nickel monoaluminide (110) deposited on corundum-structured alumina(01−12) by r²SCAN+rVV10 with HSE06 band edges => barrier height ΦBn 3.94 eV
titanium nitride (001) deposited on baddeleyite-structured hafnium oxide (−111) by r²SCAN+rVV10 with HSE06 band edges => barrier height ΦBn 1.41 eV [measured: TiN on HfO2: Schottky barrier for electrons 2.6 eV (polycrystalline ALD film)]
lead(100) [Fm-3m]/AgLaOS(103) [P4/nmm] interface, fit 2 by r²SCAN+rVV10 with HSE06 band edges (remark: this method failed a lab check: a barrier's change between two metals on one substrate) => barrier height ΦBn 1.03 eV, barrier height ΦBp 1.37 eV
C2/m As2Te3(201) on P42/nmc HfO2(001) by r²SCAN+rVV10 => W_sep 0.291 J m-2, closest atomic contact across the interface 2.84 angstrom, potential step due to the interface dipole -0.469 eV